the reaction NH3* → NH2* + H* on Ru(0001) precovered with 2.5 acac per nm² (1.59 nm² cell, acac: acetylacetonate) was studied in rev-vdW-DF2 (remark: this method missed its lab check on clean surfaces' barriers; the barrier may be too high, as the path starts above the reactants' lowest state; the clean surface's cell may differ in width), where its TS energy shift, covered minus clean surface, gas-referenced equals 0.30 eV. the reaction Mo(N(CH3)2)4* + O* → Mo(CH3NCH2)(N(CH3)2)3* + OH* on Mo(110) precovered with 4.6 O per nm² (1.75 nm² cell) was studied in RPBE//rev-vdW-DF2 (remark: the clean surface's cell may differ in width), where its TS energy shift, covered minus clean surface, gas-referenced equals 0.67 eV. Within r²SCAN+rVV10//rev-vdW-DF2, the reaction H2* + Cl* → HCl* + H* on Rh(111) precovered with 6.0 I per nm² (1.01 nm² cell) (remark: the same calculation in rev-vdW-DF2 missed its lab check on clean surfaces' barriers; DFT didn't follow the whole path; the slab's lower magnetic state isn't used; it binds differently on the clean surface; the clean surface's value is doubtful) is found to have a TS energy shift, covered minus clean surface, gas-referenced of 0.44 eV. Within rev-vdW-DF2, the reaction Cu(hfac)(vtms)* → Cu(hfac)* + vtms* on Al-terminated θ-CuAl2(001) precovered with 15.9 Al per nm² (1.83 nm² cell, hfac: hexafluoroacetylacetonate, vtms: vinyltrimethylsilane, SiC5H12) (remark: this method missed its lab check on clean surfaces' barriers; the surface itself rearranges; only an estimate, as no saddle converged; the clean surface's value is doubtful; further bonds break past the saddle; it binds differently on the clean surface) is found to have a TS energy shift, covered minus clean surface, gas-referenced of -0.26 eV.